DFT results

wurtzite GaN (P63mc), Cr on Ga's site, charge +1, 2 unpaired electrons
functional: r²SCAN
on-site force constant of Cr (softest direction): 22.1 eV/Å²
on-site force constant of Cr (intermediate direction): 24.1 eV/Å²
on-site force constant of Cr (stiffest direction): 24.1 eV/Å²

bare Ir(111) surface, C atom (bonded to H and 2 C, and to 2 Ir of the surface; C-C 1.47 to 1.51 Å, C-surface Ir 2.21 to 2.54 Å) of intact adsorbed CoCp2, θ = 0.98 nm⁻²
functional: r2SCAN ΔSCF on r2SCAN+rVV10 geometries
remark: not checked against measurements; partly dissociated, with a bond stretched by over 18%
core-level C 1s binding-energy shift (relative to C bonded to 4 H in gaseous CH4, after adding the adsorbate-free surface's work function): -1.04 eV
initial-state part of the C 1s shift (relative to C bonded to 4 H in gaseous CH4, after adding the adsorbate-free surface's work function): 3.35 eV
final-state (screening) part of the C 1s shift (relative to C bonded to 4 H in gaseous CH4, after adding the adsorbate-free surface's work function): -4.39 eV

gas-phase reaction MoO2(tBu-amd)2 + NH3 → MoO2(NH2)(tBu-amd) + HtBu-amd, tBu-amd: N,N'-di-tert-butylacetamidinato
functional: r2SCAN-D4//PBE0-D3(BJ)
remark: not checked against measurements; the barrier from the reactants' complex may be much higher
activation enthalpy at 298 K (one step, from separated reactants): 59.4 kJ/mol

surface site with coordination number 5 on α-AlF<sub>3</sub>(01-12), reaction Al* + 3 F* + Ga(NMe2)3(g) → Al vacancy + AlF2(NMe2)(g) + GaF(NMe2)2(g) at a top Al atom (originally bonded to 5 F), cell area 1.92 nm²
functional: r2SCAN+rVV10
remark: this method missed its lab check on which materials etch
overall reaction energy per atom removed: 5.85 eV

amorphous InGaZnO_x (In/Ga/Zn molar ratio 2/1/3), O atom (bonded to 4 In; 3.79 Å from the defect) at an O vacancy holding one H (charge +1; as H on metal; the missing O was bonded to 2 In and 1 Zn; nearest metals Zn at 1.8 Å, In at 2.0 Å, In at 2.3 Å, In at 3.3 Å and Zn at 3.5 Å)
functional: HSE06 on r2SCAN geometries
remark: such values missed their lab check; a learned potential made the glass
quadrupole coupling C_Q of ¹⁷O: -1.53 MHz

non-crystalline Al<sub>2</sub>O<sub>3</sub> with 7.2 surface OH groups per square nanometer, reaction OH* + AcOH → OAc* + H2O (AcOH = acetic acid), A = 1.11 nm², P = 10 Pa
functional: transition-state theory on ωB97M-V//r2SCAN+rVV10
remark: r2SCAN+rVV10 missed its lab check on sticking probabilities; includes a surface proton's move; one patch of a glass that a learned potential made; other bonds change too; the slab has a lower form; with estimated vibrations
log10 of the net rate per site in s⁻¹, ignoring competing reactions (150 °C): 4.5
log10 of the net rate per site in s⁻¹, ignoring competing reactions (250 °C): 4.5
log10 of the net rate per site in s⁻¹, ignoring competing reactions (350 °C): 4.4
log10 of the net rate per site in s⁻¹, ignoring competing reactions (450 °C): 4.2

reaction 1/2 [Ta(CH3O)5]2(g) + 14 AlH(CH3)2(g) → Al3Ta(s) + 5 Al(CH3O)(CH3)2(g) + 6 Al(CH3)3(g) + 7 H2(g)
functional: r2SCAN+rVV10//rev-vdW-DF2
remark: this method missed its lab check, putting depositions too far uphill
electronic reaction energy: -7.93 eV
reaction free energy with each gas at 1 bar (200 °C): -8.85 eV
reaction free energy with each gas at 1 bar (300 °C): -9.11 eV
reaction free energy with each gas at 1 bar (400 °C): -9.36 eV

non-crystalline SiO<sub>2</sub> with 4.1 surface OH groups per square nanometer, reaction [C4H12NSi]* + Ru(dmbd)(CO)3 → [C4H12NSi]Ru(dmbd)(CO)2* + CO (Ru(dmbd)(CO)3 = tricarbonyl(2,3-dimethylbutadiene)ruthenium) at a full inhibitor layer of bis(dimethylamino)dimethylsilane (bound by SiMe2(NMe2)2 + H* → SiC4H12N* + C2H7N; 2.1 per nm²), A = 1.45 nm², P = 10 Pa
functional: transition-state theory on optB88-vdW//r2SCAN+rVV10
remark: not checked against measurements; an unconfirmed saddle; one patch of a glass that a learned potential made; the slab has a lower form; with estimated vibrations
Arrhenius activation energy of the reaction from the adsorbed state (250 °C): 1.90 eV
log10 of the rate constant of the reaction from the adsorbed state in s⁻¹ (250 °C): -7.3
log10 of the reverse rate constant in s⁻¹ (250 °C): 7.2
log10 of the reaction probability per collision (250 °C): -17.0